Simulation summary

methylated a-SiO₂ slab modeling SiOCH, bearing 2.8 Si-CH₃ groups and 1.4 OH groups per nm², reaction O-H* + Ru(EtCp)2 → O-Ru(EtCp)* + EtCpH (Ru(EtCp)2 = bis(ethylcyclopentadienyl)ruthenium) at a full inhibitor layer of (dimethylamino)dimethyl(3,3,3-trifluoropropyl)silane (bound by SiMe2(C2H4CF3)(NMe2) + H* → SiC5H10F3* + C2H7N; 0.7 per nm²), 1.45 nm² cell, gas at 10 Pa by transition-state theory on r2SCAN+rVV10 (remark: not checked against measurements; an unconfirmed saddle; includes a rearrangement of the surface; one patch of a glass that a learned potential made; the slab may have a lower form; with estimated vibrations) → log10(net TOF / s⁻¹) at 150 °C, without competing reactions -25.1, log10(net TOF / s⁻¹) at 250 °C, without competing reactions -19.5, log10(net TOF / s⁻¹) at 350 °C, without competing reactions -16.0
amorphous Si₃N₄, surface groups: 4.3 NH₂/nm² + 4.3 NH/nm², reaction [C6H4N3]* + Ru(tmm)(CO)3 → [C6H4N3]Ru(tmm)(CO)2* + CO (Ru(tmm)(CO)3 = tricarbonyl(trimethylenemethane)ruthenium) at a full inhibitor layer of benzotriazole (bound by benzotriazole + NH2* → C6H4N3* + NH3; 3.4 per nm²), less one molecule per cell,, 1.16 nm² cell, gas at 10 Pa by transition-state theory on optB88-vdW//r2SCAN+rVV10 (remark: not checked against measurements; from a constrained structure, not a true saddle; its edge-sharing tetrahedra may be unusually reactive; one patch of a glass that a learned potential made; the slab has a lower form; with estimated vibrations) → log10(net TOF / s⁻¹) at 150 °C, without competing reactions -12.0, log10(net TOF / s⁻¹) at 250 °C, without competing reactions -9.8, log10(net TOF / s⁻¹) at 350 °C, without competing reactions -8.2
H-terminated Ru(0001) with one H atom in every fcc hollow, reaction BuSH → SH* + C4H9* (BuSH = butanethiol), 1.01 nm² cell, gas at 10 Pa by transition-state theory on rev-vdW-DF2//r2SCAN+rVV10 (remark: this method missed its lab check on sticking probabilities; the product can fall back, so it assumes a further step that takes 1 s; with estimated vibrations) → log10(net TOF / s⁻¹) at 150 °C, without competing reactions -15.8, log10(net TOF / s⁻¹) at 250 °C, without competing reactions -15.4, log10(net TOF / s⁻¹) at 350 °C, without competing reactions -15.2, log10(net TOF / s⁻¹) at 450 °C, without competing reactions -14.9